DFT results

DFT (PBEsol) run on ordered Hf0.5Zr0.5O2 (P2_1, No. 4), (100) surface, 10.1 Å film finished: conduction band minimum below the vacuum level = 3.77 eV
MACE-MPA-0 (machine-learned potential) run on ordered Sc0.75In0.25N (C2/m, No. 12), (010) surface, 6.4 Å film finished: surface energy = 2.04 J/m2